Calculated properties

1. HgInGa$_4$Te$_8$ in P-42m: r2SCAN density 5.801 g/cm³, mean distance to the nearest neighbour 2.702 Å, lattice constant a 6.122 Å, lattice constant c 12.33 Å, mean distance from the Te site to its 3 nearest neighbours 2.736 Å
2. Lu3CuSnSe7 in No. 173: HSE06 calculated smallest direct gap 1.887 eV
3. VNi in Amm2: HSE06 density of states within about 0.2 eV of the Fermi level 0.908 states/eV per atom
4. Ta$_4$MoIr$_3$ in I4/mmm: AM05 (remark: doubtful: it includes the strain energy of another functional's geometry) formation energy -0.3 eV/atom
5. Ni$_2$CuSe$_6$ in C2/m: rVV10 volume 19 Å³/atom
6. Nb2RuCu3 in P63/mmc: PBEsol (remark: without LO-TO splitting) highest zone-center phonon 355 cm-1
7. Mg$_6$MnAs$_2$ in P-62m, +1.5% [0001] uniaxial strain, lateral dimensions fixed: PBEsol+SOC magnetic moment 0.4 μB/atom
8. WCrOs in Imma, on the lattice of WCrFe: r2SCAN mean distance to the nearest neighbour 2.450 Å, mean distance from the Os site to its 6 nearest neighbours 2.373 Å
9. Mg$_4$Pt$_3$In in P4/mmm: PET-OMat-S (machine-learned potential) formation energy -0.7 eV/atom
10. Zn$_2$MnO$_3$ in P-3m1: PBEsol formation energy -1.3 eV/atom
11. Pt$_2$Cu$_2$Ga in R-3m: HSE06 formation energy -0.1 eV/atom
12. SeTe in C2/m, +2% biaxial strain in the (001) plane, other dimensions held: LDA (remark: doubtful: it relaxed to a cell whose proportions differ from the given one's by over 8%) density of states within about 0.2 eV of the Fermi level 0.408 states/eV per atom, mean Fermi velocity 7.307 10⁵ m/s, energy relative to the unstrained cell 7.932 meV/atom, mean in-plane stress, positive in tension 2.004 GPa